DFT results

With r2SCAN meta-GGA, we obtain for Al₂Cu₂PtPdZr₂ (No. 115) an electric field gradient V_zz at Zr of -1.56 ×10²¹ V/m², a Zr quadrupolar asymmetry parameter η_Q of 0.95, a Zr quadrupolar coupling constant C_Q (absolute value) of 6.64 MHz, a maximum zirconium nuclear quadrupole resonance (NQR) frequency of 1.77 MHz, an electric field gradient V_zz at Pd of 0.00 ×10²¹ V/m² and an electric field gradient V_zz at Al of -0.11 ×10²¹ V/m².
Calculations on Mn₃P₂O₈ (No. 2) with r2SCAN+U yield an electric field gradient V_zz at P of -1.44 ×10²¹ V/m² and a P quadrupolar asymmetry parameter η_Q of 0.28.
With r2SCAN+U, we obtain for GaCoCuF₆ (No. 163) an electric field gradient V_zz at F of -8.68 ×10²¹ V/m² and a F quadrupolar asymmetry parameter η_Q of 0.69.
Calculations on VAlO₄ (No. 12) with r2SCAN meta-GGA yield an electric field gradient V_zz at Al of -1.80 ×10²¹ V/m², an Al quadrupolar asymmetry parameter η_Q of 0.70, an Al quadrupolar coupling constant C_Q (absolute value) of 6.37 MHz, a maximum aluminum nuclear quadrupole resonance (NQR) frequency of 1.77 MHz, an electric field gradient V_zz at V of 2.39 ×10²¹ V/m² and a V quadrupolar asymmetry parameter η_Q of 0.52.
With r2SCAN meta-GGA, we obtain for Ir₅Co₄ (No. 139) an electric field gradient V_zz at Co of -2.66 ×10²¹ V/m², a Co quadrupolar asymmetry parameter η_Q of 0.54, a Co quadrupolar coupling constant C_Q (absolute value) of 27.0 MHz and a maximum cobalt nuclear quadrupole resonance (NQR) frequency of 5.62 MHz.
With r2SCAN meta-GGA, we obtain for Rh₂ZrSi₂ (No. 139) an electric field gradient V_zz at Si of 0.13 ×10²¹ V/m² and a Si quadrupolar asymmetry parameter η_Q of 0.00.
Calculations on Sc₂CuTlS₄ (No. 63) with r2SCAN meta-GGA yield an electric field gradient V_zz at Sc of 0.63 ×10²¹ V/m², a Sc quadrupolar asymmetry parameter η_Q of 0.73, a Sc quadrupolar coupling constant C_Q (absolute value) of 3.37 MHz and a maximum scandium nuclear quadrupole resonance (NQR) frequency of 0.682 MHz.
With r2SCAN meta-GGA, we obtain for Ce2N2Se (P-3m1) an electric field gradient V_zz at Ce of 0.76 ×10²¹ V/m², a Ce quadrupolar asymmetry parameter η_Q of 0.00, an electric field gradient V_zz at N of -0.43 ×10²¹ V/m², a N quadrupolar asymmetry parameter η_Q of 0.00, a N quadrupolar coupling constant C_Q (absolute value) of 0.213 MHz and a maximum nitrogen nuclear quadrupole resonance (NQR) frequency of 0.160 MHz.
Calculations on In₆Ag₆Y (No. 71) with r2SCAN meta-GGA yield an electric field gradient V_zz at Y of -0.76 ×10²¹ V/m² and an Y quadrupolar asymmetry parameter η_Q of 0.97.
With r2SCAN+rVV10, we obtain for KSnSe3 (P-1) an electric field gradient V_zz at K of 0.66 ×10²¹ V/m², a K quadrupolar asymmetry parameter η_Q of 0.42, a K quadrupolar coupling constant C_Q (absolute value) of 0.966 MHz, a maximum potassium nuclear quadrupole resonance (NQR) frequency of 0.497 MHz, an electric field gradient V_zz at Sn of 5.73 ×10²¹ V/m² and a Sn quadrupolar asymmetry parameter η_Q of 0.66.
Calculations on SnPt₂Y (No. 11) with r2SCAN meta-GGA yield an electric field gradient V_zz at Y of 0.73 ×10²¹ V/m², an Y quadrupolar asymmetry parameter η_Q of 0.61, an electric field gradient V_zz at Sn of -5.83 ×10²¹ V/m² and a Sn quadrupolar asymmetry parameter η_Q of 0.76.
Calculations on ZrRuZn11 (C2/m) with r2SCAN meta-GGA yield an electric field gradient V_zz at Zr of -6.78 ×10²¹ V/m², a Zr quadrupolar asymmetry parameter η_Q of 0.10, a Zr quadrupolar coupling constant C_Q (absolute value) of 28.9 MHz, a maximum zirconium nuclear quadrupole resonance (NQR) frequency of 8.64 MHz, an electric field gradient V_zz at Ru of 2.79 ×10²¹ V/m² and a Ru quadrupolar asymmetry parameter η_Q of 0.18.
With r2SCAN+U, we obtain for MoZrO₄ (No. 12) an electric field gradient V_zz at Zr of 6.56 ×10²¹ V/m², a Zr quadrupolar asymmetry parameter η_Q of 0.68, a Zr quadrupolar coupling constant C_Q (absolute value) of 27.9 MHz, a maximum zirconium nuclear quadrupole resonance (NQR) frequency of 7.79 MHz, an electric field gradient V_zz at Mo of -9.31 ×10²¹ V/m² and a Mo quadrupolar asymmetry parameter η_Q of 0.27.
With r2SCAN meta-GGA, we obtain for Sc₂Se₃ (No. 71) an electric field gradient V_zz at Sc of 1.02 ×10²¹ V/m², a Sc quadrupolar asymmetry parameter η_Q of 0.01, a Sc quadrupolar coupling constant C_Q (absolute value) of 5.41 MHz and a maximum scandium nuclear quadrupole resonance (NQR) frequency of 1.16 MHz.
With r2SCAN+rVV10, we obtain for Ba5Ge2Br2 (Cmce) an electric field gradient V_zz at Ge of 4.58 ×10²¹ V/m², a Ge quadrupolar asymmetry parameter η_Q of 0.38, a Ge quadrupolar coupling constant C_Q (absolute value) of 21.7 MHz, a maximum germanium nuclear quadrupole resonance (NQR) frequency of 3.58 MHz, an electric field gradient V_zz at Br of 1.07 ×10²¹ V/m² and a Br quadrupolar asymmetry parameter η_Q of 0.93.
With r2SCAN meta-GGA, we obtain for SnHf₂P (No. 194) an electric field gradient V_zz at P of 0.35 ×10²¹ V/m² and a P quadrupolar asymmetry parameter η_Q of 0.00.
With r2SCAN meta-GGA, we obtain for Ga₂Ru₃W (No. 123) an electric field gradient V_zz at W of 15.5 ×10²¹ V/m², a W quadrupolar asymmetry parameter η_Q of 0.00, an electric field gradient V_zz at Ga of -0.44 ×10²¹ V/m², a Ga quadrupolar asymmetry parameter η_Q of 0.00, a Ga quadrupolar coupling constant C_Q (absolute value) of 1.82 MHz and a maximum gallium nuclear quadrupole resonance (NQR) frequency of 0.912 MHz.
With r2SCAN meta-GGA, we obtain for Ti₈CN₂ (No. 12) an electric field gradient V_zz at C of 0.33 ×10²¹ V/m², a C quadrupolar asymmetry parameter η_Q of 0.24, an electric field gradient V_zz at N of 2.67 ×10²¹ V/m², a N quadrupolar asymmetry parameter η_Q of 0.12, a N quadrupolar coupling constant C_Q (absolute value) of 1.32 MHz and a maximum nitrogen nuclear quadrupole resonance (NQR) frequency of 1.03 MHz.
With r2SCAN+U, we obtain for VCrO₅ (No. 62) an electric field gradient V_zz at Cr of 2.59 ×10²¹ V/m², a Cr quadrupolar asymmetry parameter η_Q of 1, a Cr quadrupolar coupling constant C_Q (absolute value) of 9.41 MHz, a maximum chromium nuclear quadrupole resonance (NQR) frequency of 5.43 MHz, an electric field gradient V_zz at V of 2.29 ×10²¹ V/m² and a V quadrupolar asymmetry parameter η_Q of 0.71.
Calculations on Al₂IrHf₆ (No. 189) with r2SCAN meta-GGA yield an electric field gradient V_zz at Al of 3.28 ×10²¹ V/m², an Al quadrupolar asymmetry parameter η_Q of 0.00, an Al quadrupolar coupling constant C_Q (absolute value) of 11.6 MHz and a maximum aluminum nuclear quadrupole resonance (NQR) frequency of 3.48 MHz.
Calculations on (H₃O)₂SiF₆·2H₂O (No. 14) with r2SCAN+rVV10 yield an electric field gradient V_zz at Si of -1.54 ×10²¹ V/m² and a Si quadrupolar asymmetry parameter η_Q of 0.58.
With r2SCAN+rVV10, we obtain for C15H15MnN5O4 (P-1) an electric field gradient V_zz at Mn of -3.92 ×10²¹ V/m², a Mn quadrupolar asymmetry parameter η_Q of 1, a Mn quadrupolar coupling constant C_Q (absolute value) of 31.3 MHz and a maximum manganese nuclear quadrupole resonance (NQR) frequency of 8.29 MHz.
With r2SCAN meta-GGA, we obtain for Ga₂Co₃Nd (No. 191) an electric field gradient V_zz at Ga of -9.42 ×10²¹ V/m², a Ga quadrupolar asymmetry parameter η_Q of 0.76, a Ga quadrupolar coupling constant C_Q (absolute value) of 38.9 MHz and a maximum gallium nuclear quadrupole resonance (NQR) frequency of 21.3 MHz.
Calculations on Cr₂MnAg₂Se₆ (No. 12) with r2SCAN meta-GGA yield an electric field gradient V_zz at Cr of 2.00 ×10²¹ V/m², a Cr quadrupolar asymmetry parameter η_Q of 0.32, a Cr quadrupolar coupling constant C_Q (absolute value) of 7.27 MHz and a maximum chromium nuclear quadrupole resonance (NQR) frequency of 3.70 MHz.
With r2SCAN meta-GGA, we obtain for Ga₂Ba₃Si₃ (No. 63) an electric field gradient V_zz at Ga of -2.69 ×10²¹ V/m², a Ga quadrupolar asymmetry parameter η_Q of 0.20, a Ga quadrupolar coupling constant C_Q (absolute value) of 11.1 MHz and a maximum gallium nuclear quadrupole resonance (NQR) frequency of 5.59 MHz.
With r2SCAN meta-GGA, we obtain for NpK₂CsO₅ (No. 71) an electric field gradient V_zz at Cs of 16.2 ×10²¹ V/m², a Cs quadrupolar asymmetry parameter η_Q of 0.42, a Cs quadrupolar coupling constant C_Q (absolute value) of 1.34 MHz, a maximum cesium nuclear quadrupole resonance (NQR) frequency of 0.283 MHz, an electric field gradient V_zz at K of -1.94 ×10²¹ V/m² and a K quadrupolar asymmetry parameter η_Q of 0.69.
Calculations on Sc₈C₃O (No. 166) with r2SCAN meta-GGA yield an electric field gradient V_zz at C of 0.70 ×10²¹ V/m², a C quadrupolar asymmetry parameter η_Q of 0.60, an electric field gradient V_zz at O of 0.64 ×10²¹ V/m², an O quadrupolar asymmetry parameter η_Q of 0.00, an O quadrupolar coupling constant C_Q (absolute value) of 0.399 MHz and a maximum oxygen nuclear quadrupole resonance (NQR) frequency of 0.120 MHz.
Calculations on Zr2NiPt (P21/m) with r2SCAN meta-GGA yield an electric field gradient V_zz at Ni of -3.99 ×10²¹ V/m², a Ni quadrupolar asymmetry parameter η_Q of 0.96, a Ni quadrupolar coupling constant C_Q (absolute value) of 15.6 MHz and a maximum nickel nuclear quadrupole resonance (NQR) frequency of 8.91 MHz.
With r2SCAN meta-GGA, we obtain for FrGa(SeO4)2 (C2/m) an electric field gradient V_zz at Se of -5.57 ×10²¹ V/m² and a Se quadrupolar asymmetry parameter η_Q of 0.35.
Calculations on ZnRh₄HfSc₂ (No. 166) with r2SCAN meta-GGA yield an electric field gradient V_zz at Sc of 0.46 ×10²¹ V/m², a Sc quadrupolar asymmetry parameter η_Q of 0.00, a Sc quadrupolar coupling constant C_Q (absolute value) of 2.45 MHz, a maximum scandium nuclear quadrupole resonance (NQR) frequency of 0.525 MHz, an electric field gradient V_zz at Hf of 1.08 ×10²¹ V/m² and a Hf quadrupolar asymmetry parameter η_Q of 0.00.
With r2SCAN meta-GGA, we obtain for ScYGe₂O₇ (No. 5) an electric field gradient V_zz at Ge of 6.45 ×10²¹ V/m², a Ge quadrupolar asymmetry parameter η_Q of 0.34, a Ge quadrupolar coupling constant C_Q (absolute value) of 30.6 MHz and a maximum germanium nuclear quadrupole resonance (NQR) frequency of 5.04 MHz.
Calculations on Zn₂EuGe₂ (No. 139) with r2SCAN meta-GGA yield an electric field gradient V_zz at Eu of 4.18 ×10²¹ V/m², a Eu quadrupolar asymmetry parameter η_Q of 0.00, a Eu quadrupolar coupling constant C_Q (absolute value) of 91.2 MHz, a maximum europium nuclear quadrupole resonance (NQR) frequency of 27.4 MHz, an electric field gradient V_zz at Zn of -2.43 ×10²¹ V/m² and a Zn quadrupolar asymmetry parameter η_Q of 0.00.